DFT results

[HSE12s] zirconium monosulfide (space group P4/nmm) (remark: doubtful): avg. Fermi velocity v_F = 4.961 10⁵ m/s
[DFT-r2SCAN] Br2Li4O (space group I4/mmm): calculated energy gap = 5.39 eV
[DFT-r2SCAN] Ga4HfSc3Ta4 (space group I4mm): formation energy from the elements = -0.43 eV per atom
[DFT-r2SCAN] ordered W0.75Mo0.25Si2 (space group P4/mmm): density of electronic states g(E) within roughly 0.4 eV on either side of the Fermi level = 0.088 states/eV per atom
[DFT-HSE06] YAgTe2 (space group P-3m1) (remark: without LO-TO splitting): ω_max(Γ) = 183 cm^-1
[PBEsol+D3] As4BeGe2Zn (space group I-4): calculated energy gap = 0.55 eV
[DFT-HSE06] N3YZr2 (space group I4/mmm), biaxially strained by -1% in the (001) plane: V/N = 12.4 A^3/atom
[DFT-HSE06] AsCuLi2S4 (space group I-42m): cell parameter a = 5.309 Å, density ρ = 2.999 g/cc, avg. NN distance r_NN = 2.258 Å
[DFT-r2SCAN] NbO8P2Sr (space group C2/m): formation energy from the elements = -2.75 eV per atom
[HISS] NiPd5 (space group P4/mmm) (remark: doubtful): V/N = 14.6 A^3/atom
[HSE06+D3(BJ)] Sb2Se2Te (space group R-3m), -1% uniaxial strain along [11-20]: calculated energy gap = 0.43 eV
[DFT-HSE06] HfO7Si2V (space group C2), under 1.5 GPa pressure: maximum first-shell bond length around silicon = 1.632 Å, change in cell volume = -0.911 %